{"formula": "Hf adatom on bare TiC(100)", "xc": "RPBE", "remark": "the same calculation in r2SCAN+rVV10 missed its lab check on barriers", "lowest hopping diffusion barrier [eV]": 0.608}
{"formula": "gaseous Sc(NH2)(OEt)2", "case": "name: amidodiethoxoscandium", "xc": "binary-encounter-Bethe (BEB) theory on G0W0 levels//ωB97X-D3(BJ)", "remark": "not checked against measurements", "electron-impact total ionization cross section (TICS) at 10 eV [Å²]": 0.143, "electron-impact total ionization cross section (TICS) at 12 eV [Å²]": 1.14, "electron-impact total ionization cross section (TICS) at 15 eV [Å²]": 3.39, "electron-impact total ionization cross section (TICS) at 20 eV [Å²]": 8.24, "electron-impact total ionization cross section (TICS) at 30 eV [Å²]": 15.2, "electron-impact total ionization cross section (TICS) at 50 eV [Å²]": 21.1}
{"formula": "w-AlN", "case": "Ga on the Al site next to an Al vacancy, N↑ − N↓ equivalent to 1 μB at q = -2 and 0 μB at q = -3, higher-lying local minimum at q = -2", "xc": "DFT (r2SCAN)", "remark": "such barriers missed their lab check, and real ones can be far lower", "Eb,n (classical, CC diagram, q = -2 before capture) [eV]": 1.15, "electron capture barrier from Marcus theory (initial charge state -2) [eV]": 1.62}
{"formula": "a-InZnO (In:Zn = 1:5)", "case": "O atom (bonded to 1 In and 3 Zn; 3.33 Å from the defect) at an O vacancy holding two H (charge 0; as two H on metals; the missing O was bonded to 4 Zn; nearest metals Zn at 1.9 Å, Zn at 1.9 Å, Zn at 2.3 Å, Zn at 2.4 Å and Zn at 3.1 Å)", "xc": "DFT (r2SCAN)", "remark": "not checked against measurements; a learned potential made the glass; with the core hole its sign may differ", "initial-state O 1s core-level shift (CLS) from the mean O binding energy in the defect-free film [eV]": -0.09, "O 1s binding energy shift without final-state effects, relative to the same atom in the absence of the defect [eV]": 0.22}
{"formula": "4H-SiC", "case": "N on the C site next to a Si vacancy, at the h site of C and the k site of Si, spin moment 2 μB in charge state -1 and 1 μB in charge state -2", "xc": "HISS", "remark": "such values missed their lab check", "free-to-bound emission linewidth at 0 K (electron capture in charge state -1) [eV]": 0.42, "emission bandwidth at 0 K for hole capture by a center of charge -2 [eV]": 0.40}
{"formula": "perovskite cell of 8 BaTiO3 units with co-substitution of 1 Ti by Ta and 1 O by N", "case": "lowest-energy configuration found, zero stress, space group Cm, pseudocubic axes with a ≤ b ≤ c", "xc": "DFT (LDA)", "remark": "not checked against measurements", "unit-cell dimension a [Å]": 3.957, "b lattice parameter [Å]": 3.957, "c [Å]": 3.985, "V_cell/Z [Å^3]": 62.39, "mean bridging-anion bond angle between neighbouring octahedra [°]": 174.1, "maximum deviation of the cell angles from 90° [°]": 0.1}
{"formula": "outward diffusion of Cl at the Si-terminated IrSi(011) surface", "case": "axes b < a < c, 1.3 Cl atoms/nm², from its most stable site up to 2.15 Å deep to that on the surface", "xc": "rev-vdW-DF2", "remark": "not checked against measurements; a host atom moved far off its site; metastable, as a structure with a displaced host atom lies over 1 eV lower; a whole plane shifted sideways, so it may depend on the slab's size; a lower minimum on the inner side makes the barrier from there higher; the saddle leads to a state with a displaced host atom; not the effective barrier, as the route passes a lower minimum that would trap the atom", "energy of the saddle point relative to the starting site, without zero-point energy [eV]": 0.41}
{"formula": "fluorinated monoclinic HfO2(-111) with a surface F density of 18.3 × 10¹⁴ cm⁻²", "case": "surface F atom (bonded to 2 Hf; 0.2 Å below the adsorbate-free surface's top heavy atom; one of 3 alike) beside intact adsorbed SiH(NMe2)3, surface concentration Γ = 0.76 nm⁻²", "xc": "r2SCAN+rVV10", "remark": "the surface is metastable, as it has a lower form; a bond of the surface opens", "interatomic distance between bonded F and Hf atoms [Å]": 2.14}
{"formula": "amorphous Ga-Zn oxide (Ga:Zn = 5:1)", "case": "O atom (bonded to 3 Ga; 3.37 Å from the defect) at an O vacancy (charge 0; the missing O was bonded to 3 Ga; nearest metals Ga at 1.4 Å, Ga at 1.6 Å, Ga at 2.6 Å, Ga at 3.3 Å and Ga at 3.3 Å)", "xc": "DFT (r2SCAN)", "remark": "such values missed their lab check; a learned potential made the glass; includes a lasting rearrangement of the glass", "¹⁷O quadrupolar coupling constant C_Q [MHz]": 6.60, "η (EFG)": 0.28}
{"formula": "clean Ru(0001)", "case": "band of the C-H stretch of CH3 bonded to two Ru (the lower in wavenumber of 2 such; one mode per cell) at the reacting site after the step AlMe3 → AlMe2* + Me*, 1.0 nm² supercell", "xc": "r2SCAN+rVV10", "remark": "not checked against measurements; the product may have lower forms", "IR intensity per cell from the dynamic dipole normal to the surface [km/mol]": 0.3}
{"formula": "α-Al2O3(0001) (hydroxylated, bridging OH: 15.3 nm⁻²)", "case": "band of the O-H stretch of hydrogen-bonded OH bonded to two Al (the lower in wavenumber of 2 such; one mode per cell) at the reacting site after the step O-H* + SiPh(OMe)3 → O-SiPh(OMe)2* + MeOH, 1.4 nm² supercell", "xc": "DFT-PBEsol", "remark": "the product may have lower forms", "d_avg of the bonds involved in the stretching mode [Å]": 0.985}
{"formula": "the aqueous cleavage of the Si-O bond of Si(CH3)2-O in the ring Si(CH3)2O(SiH2O)3 (a cluster model of a low-k organosilicate) by F⁻", "case": "3 further explicit waters, etchant at 1 mol/L, associative path", "xc": "ωB97M-V/SMD//B3LYP-D4", "remark": "this method missed its lab check", "electronic energy change on forming the reactant complex from the isolated reactants [kJ mol⁻¹]": -32.2, "ΔE‡_el (separated reactants → TS1, Si-F bond formation) [kJ mol⁻¹]": -7.1, "electronic energy ΔE of the addition intermediate referenced to the free reactants [kJ mol⁻¹]": -16.5, "electronic energy of the silicon–oxygen bond cleavage transition state (TS2) referenced to the infinitely separated reactants [kJ mol⁻¹]": 2.2, "product complex (PC) electronic energy relative to infinitely separated reactants [kJ mol⁻¹]": -14.6}
{"formula": "a-InZnO (In:Zn = 2:1)", "case": "In atom (with a share of the trapped electrons; neighbours O at 2.09, 2.20, 2.20 and 2.46 Å; nearest metal In at 3.13 Å; 1.71 Å from the defect) at an O vacancy (charge 0; the missing O was bonded to 3 In and 1 Zn; nearest metals In at 1.7 Å, In at 2.2 Å, Zn at 2.3 Å, In at 2.7 Å and Zn at 3.4 Å)", "xc": "HSE06 on r2SCAN geometries", "remark": "such values missed their lab check, which had only other elements; a learned potential made the glass; it may ionize in a larger cell", "nuclear quadrupole interaction constant C_Q(¹¹⁵In) [MHz]": -260, "η (EFG)": 0.35}
{"formula": "Si2H6_ad + Br_ad → SiH3SiH2_ad + HBr_ad on HfSi(210) (Si-terminated, b < c < a)", "xc": "RPBE//rev-vdW-DF2", "remark": "an adsorbate has partly split", "transition-state energy relative to the separately adsorbed reactants [eV]": 1.84}
{"formula": "hafnon (HfSiO4)", "case": "Cu interstitial, growth conditions chosen to minimise the dopant's formation energy, Cu chemical potential 0 eV referenced to the element", "xc": "r2SCAN with HSE06 band edges", "remark": "a lower state may be missing; not checked against measurements", "formation energy at the VBM for charge state +2 [eV]": -2.27, "formation energy at the VBM for charge state +1 [eV]": -0.19, "formation energy at the VBM for charge state 0 [eV]": 5.92, "formation energy at the VBM for charge state -1 [eV]": 11.07, "formation energy with the Fermi level at midgap [eV]": 3.43}
{"formula": "Si–O bond cleavage in Si(GeH3)3-OH (a cluster model of SiGe) by HF in aqueous solution", "case": "associative attack at 1 molar etchant, with 3 more water molecules included explicitly", "xc": "ωB97M-V/SMD//B3LYP-D4", "remark": "this method missed its lab check; the change with temperature is unreliable", "maximum Gibbs energy rise from the reactants or any minimum to a later transition state at 80 °C [kJ mol⁻¹]": 73.1, "log10 of the Eyring rate constant per bond (s⁻¹) at 80 °C and 1 M etchant": 2.1}
{"formula": "O-vacancy defect near the interface between HfO2 and GaN(0001)", "case": "0.8 Å into amorphous HfO2 from interface 1 (Ga face, (0001), of GaN), site bonded to 1 Ga + 2 Hf", "xc": "DFT (r2SCAN)", "remark": "one site in one model; a metastable level in HSE06; includes a wider rearrangement of the stack; not converged with the cell's size; a lower structure may be missing; the same calculation in HSE06 missed its lab check", "defect transition level (+2/+1) above EV of GaN [eV]": 1.38}
{"formula": "LaCl3(10-10)", "case": "reaction La(C2H5)2* + Cl* + C2H6(g) → La(C2H5)3* + HCl(g) at a top La atom (originally bonded to 8 Cl), 1.96 nm² cell", "xc": "rev-vdW-DF2//r2SCAN+rVV10", "remark": "not checked against measurements", "reaction energy of ligand uptake [eV]": 3.22}
{"formula": "alpha-quartz SiO2", "case": "Ge on the Si site next to an O vacancy, net magnetization 1 μB (q = -1), 0 μB (q = -2)", "xc": "hybrid DFT (HSE06)", "remark": "the same atoms are lower as another defect; such values missed their lab check", "E_rel (q = -1, from the q = -2 geometry) [eV]": 1.44, "Huang-Rhys parameter for charge state -1, from the relaxed geometry of charge state -2": 51, "effective vibrational quantum ħΩ at charge -1 along the generalized coordinate Q between charge states -1 and -2 [meV]": 23, "E_rel (q = -2, from the q = -1 geometry) [eV]": 1.48, "Huang-Rhys parameter for charge state -2, from the relaxed geometry of charge state -1": 48, "effective vibrational quantum ħΩ at charge -2 along the generalized coordinate Q between charge states -1 and -2 [meV]": 25}
{"formula": "reaction 1/3 [CuCl]3(g) + 1/4 Si2H6(g) → Cu(s) + 1/2 SiCl2(g) + 3/4 H2(g)", "xc": "r2SCAN+rVV10//rev-vdW-DF2", "remark": "this method missed its lab check, putting depositions too far uphill", "electronic reaction energy ΔEr [eV]": -0.33, "thermodynamic driving force as ΔG of reaction at 200 °C, each gas at 1 bar [eV]": -0.72, "thermodynamic driving force as ΔG of reaction at 300 °C, each gas at 1 bar [eV]": -0.79, "thermodynamic driving force as ΔG of reaction at 400 °C, each gas at 1 bar [eV]": -0.86}
{"formula": "MgZnO2", "sg": "Pmc2_1, No. 26", "case": "Ni on the Mg site, alloy with ordered site occupancies", "xc": "hybrid DFT (HSE06)", "remark": "this method missed its lab check on levels", "zero-phonon transition energy for electron capture by the q = +1 defect [eV]": 2.32, "E_rel (e⁻ capture at q = +1) [eV]": 1.06, "mean phonon energy Eph for capture of an electron by the +1 charge state [meV]": 77, "lower-bound estimate of the Huang–Rhys parameter S for electron trapping in charge state +1": 13.7, "configuration-coordinate crossing-point barrier for electron capture by the +1 charge state [eV]": 0.38, "PL peak position for radiative electron capture by the +1 charge state [eV]": 1.27}
{"formula": "bare (10-10) face of GaN", "case": "surface Ga atom (bonded to 3 N, and to O of the adsorbate; level with the adsorbate-free surface's top heavy atom; one of 2 alike) beside reacted RuO4 (split into O3Ru (on Ga and N) and O (on Ga)), surface concentration Γ = 1.01 nm⁻²", "xc": "PBEsol ΔSCF on r2SCAN+rVV10 geometries", "remark": "its lab check passed, but had no case like this; other products may be lower", "gallium 2p3/2 core-electron binding energy shift (ΔCEBE) from the same level in the substrate [eV]": 0.20}
{"formula": "SiO2 layer on Si(001) (model no. 2)", "case": "Si dangling bond (backed by three Si, a model of the Pb1 centre) near the interface, 1.1 Å into the Si from interface 2, total charge 0, reaction: Si• + HF → Si-F + H", "xc": "HISS", "remark": "one path at one site in one model; the released atom ends up bonded, not free; an end point may not be fully relaxed; the products have a lower arrangement; not checked against measurements", "formation energy of the final state from the neutral dangling bond and gas-phase HF [eV]": -0.09}
{"formula": "amorphous indium gallium zinc oxide with an atomic ratio of In:Ga:Zn = 4:1:1", "case": "In atom (with a share of the trapped electrons; neighbours O at 2.10, 2.14 and 2.41 Å; nearest metal Zn at 2.80 Å; 1.52 Å from the defect) at an O vacancy (charge 0; the missing O was bonded to 3 In and 2 Zn; nearest metals In at 1.5 Å, In at 2.3 Å, In at 2.4 Å, Zn at 2.4 Å and Zn at 2.5 Å)", "xc": "DFT (r2SCAN)", "remark": "not checked against measurements; a learned potential made the glass; with the core hole its sign may differ", "initial-state In 1s core-level shift (CLS) from the mean In binding energy in the defect-free film [eV]": 0.75, "In 1s binding energy shift without final-state effects, relative to the same atom in the absence of the defect [eV]": 0.76}
{"formula": "a-InZnO (In:Zn = 1:1)", "case": "O atom (bonded to 4 Zn; 3.49 Å from the defect) at an O vacancy (charge +2; the missing O was bonded to 1 In and 2 Zn; nearest metals Zn at 2.0 Å, In at 2.1 Å, Zn at 2.4 Å, Zn at 3.4 Å and Zn at 3.4 Å)", "xc": "LAK on r2SCAN geometries", "remark": "such values missed their lab check; a learned potential made the glass; includes a lasting rearrangement of the glass", "¹⁷O quadrupolar coupling constant C_Q [MHz]": -1.64}
{"formula": "rutile GeO2 (P42/mnm) with Hf on 6.25% of the Ge sites (2.2×10²¹ cm⁻³)", "case": "periodic array of neutral dopants, at the undoped r2SCAN lattice, no spin-orbit coupling", "xc": "LAK on r2SCAN geometries", "remark": "not checked against measurements", "band centre of the second-lowest Hf d impurity band in the conduction band above the VBM [eV]": 6.43, "minimum energy of the second-lowest Hf d band within the conduction band, measured from the valence-band edge [eV]": 5.59, "top of the second-lowest Hf d level in the conduction band above the valence band edge [eV]": 7.23, "occupancy of the next-lowest Hf d level in the conduction band [%]": 0.0, "Hf site projection of the second Hf d-derived level from the bottom of those in the conduction band [%]": 52}
{"formula": "oxygen vacancy near the a-HfO2/a-Al2O3 interface", "case": "at a depth of 0.9 Å in amorphous HfO2 from interface 1, with 1 Al and 2 Hf nearest neighbors", "xc": "hybrid DFT (HSE06)", "remark": "one site in one model; this method missed its lab check", "isotropic part of the 27Al hyperfine tensor at the atom with the largest spin, charge state +1 [MHz]": 338.9}
{"formula": "diamond (111) face with all other surface sites capped by H atoms", "case": "reaction H(g) + NH2* → NH* + H2(g) (abstraction by a radical) at a surface C atom, H* on an C next to the site, 0.88 nm² cell", "xc": "transition-state theory on RPBE//r2SCAN+rVV10", "remark": "r2SCAN+rVV10 missed its lab check on barriers", "lg(r/s⁻¹) per free surface site, gas → TS, 1 Torr, 700 °C": 4.0, "lg(r/s⁻¹) per free surface site, gas → TS, 1 Torr, 900 °C": 4.2, "lg(r/s⁻¹) per free surface site, gas → TS, 1 Torr, 1100 °C": 4.4}
{"formula": "Ni", "sg": "Fm-3m", "case": "free-standing 1 nm diameter [100] nanowire, 26 atoms per repeat", "xc": "DFT-PBEsol", "remark": "this method missed its lab check on elements' work functions", "workfunction ϕ [eV]": 4.59}
{"formula": "short-circuited Ru/wz-Al0.67Sc0.33N/Ru heterostructure with all layers (0001)-oriented", "case": "8 cation planes thick, ordered alloy with zigzag chains of the rarer cation, hcp Ru strained to fit the film, abrupt single-domain model, with 1/3 N added for each outermost cation at its top interface", "xc": "TASK on r2SCAN+rVV10 geometries", "remark": "not checked against measurements; such voltages were far off in lab checks, mostly with the wrong sign", "built-in voltage Vbi (top minus bottom electron barrier, D = 0) [V]": 0.44}
{"formula": "B- and P-doped silica glass with B:P:Si = 3:2:14 (simulated as Si28B6P4O75)", "case": "reaction Si-O + HCl → Si-Cl + H-O of one molecule with one Si-O bond, one bond chosen as representative, 1.6 Å long, coordination 4 O at the attacked Si and 2 Si at the leaving O, angle at that O 138°", "xc": "transition-state theory on r2SCAN+rVV10", "remark": "not checked against measurements; the glass is a bond-switching model; may be several orders of magnitude too high; rough, as the saddle's unstable mode wasn't resolved; the attacked bond doesn't fully break; no tunnelling or back reaction", "log10 rate coefficient (s⁻¹, molecule already at the bond, 25 °C)": -21.7, "log₁₀ k_eff (effective rate per bond in s⁻¹, equilibrium with 1 bar gas, 25 °C)": -22.1}
{"formula": "a Ga vacancy near the interface of SiO2 on the polar faces of GaN", "case": "3.9 Å into the GaN from interface 2, the N face, (000-1), of GaN against SiO2, at a site bonded to 4 N, Fermi level at the VBM of GaN, against α-Ga", "xc": "hybrid DFT (HSE06)", "remark": "one site in one model; not converged with the cell's size; an unsure charge correction; a hybrid's energy for a metal is a doubtful reference; not checked against measurements", "E_form(q = -3) [eV]": 12.91}